PBEsol run on wurtzite ZnO (P63mc), (10-10) surface, 8.4 Å film finished: electron affinity = 4.9 eV [lab value: electron affinity 4.6 eV (single crystal, (10-10) face, sputtered and annealed, extrapolated to time zero after annealing, ARUPS)]
LDA run on As₂Se₃ (arsenic(III) selenide) (C2/m, no. 12), two-dimensional crystal, 1 layer finished: electron affinity = 4.7 eV
vdW-DF-C09 run on alpha-platinum(IV) oxide (P3̄m1, no. 164), two-dimensional crystal, 3 layers finished: electron affinity = 5.8 eV
LDA run on rhombohedral boron nitride, two-dimensional crystal, 2 layers (remark: doubtful) finished: electron affinity = 1.7 eV [lab value: BN (cubic, F-43m): electron affinity -0.3 eV]